Simulation summary

According to transition-state theory on optB88-vdW//r2SCAN+rVV10, the reaction [C2H3O2]* + Zr(NMe2)4 → NMe2* + [C2H3O2]Zr(NMe2)3 (Zr(NMe2)4 = tetrakis(dimethylamido)zirconium) at a full inhibitor layer of acetic acid (bound by AcOH + OH* → C2H3O2* + H2O; 3.4 per nm²) on amorphous SiO2 with 4.1 OH per nm² (1.45 nm² cell, gas at 10 Pa) (remark: not checked against measurements; from a constrained structure, not a true saddle; one patch of a glass that a learned potential made; the slab has a lower form; with estimated vibrations) has a log10 of the net rate per site in s⁻¹ at 150 °C, ignoring competing reactions of 4.2, a log10 of the net rate per site in s⁻¹ at 250 °C, ignoring competing reactions of 3.3 and a log10 of the net rate per site in s⁻¹ at 350 °C, ignoring competing reactions of 2.0.